compound & symmetry & method & elastic Debye temperature [K] & expt. \\
\hline
RuIr2Cu & P4/mmm & HSEsol & 455.0 & - \\
CsMg4P2As & P4/mmm & SG4 & 288.1 & - \\
PtCuGa$_{2}$ & I$\bar{4}$m2, no. 119 & PBEsol & 236.4 & - \\
Ga4PAs2Sb & Amm2 & GFN1-xTB (tight binding) & 279.6 & - \\
HfVWSi$_{6}$ & Fmm2, no. 42 & PBEsol & 575.0 & - \\
HgBe$_{3}$S$_{2}$Se$_{2}$ & Pmm2, no. 25 & PBEsol & 352.0 & - \\
Cs$_{2}$TiCl$_{4}$Br$_{2}$ & C2/m, no. 12 & PBEsol & 124.2 & - \\
Ag$_{2}$Se & Cmcm, no. 63 & PBEsol & 136.0 & Ag2Se (P212121): Debye temperature 141 K (298 K) \\
K$_{2}$CsOBr & P4/mmm, no. 123 & r2SCAN & 198.4 & - \\
TiNbCN & P4/mmm & PBEsol & 826.3 & - \\
In2Ga5N4As3 & Cm & PET-OMAD-S (machine-learned potential) & 363.6 & - \\
MoIr$_{2}$Cu & P4/mmm, no. 123 & HSE06 & 397.0 & - \\